Calculated properties

formula  symmetry  system  functional  remark  ΔE_B(Re 4f) relative to Re_W (q = +1) [eV]  Re 4f BE shift due to initial-state effects, relative to the Re-on-W defect at q = +1 [eV]  final-state contribution to the Re 4f core-level shift relative to Re on the W site in charge state +1 [eV]
2H-WSe2  P63/mmc  Cl on Se's site next to Re on W's site, 2H polytype, at the measured lattice, charge 0, atom: Re with 5 Se at 2.44 to 2.51 Å and 1 Cl at 3.15 Å, part of the defect  r2SCAN ΔSCF  such values missed their lab check, which had only other elements; the frozen core may make Re's shifts too large  -1.38  -1.38  0.00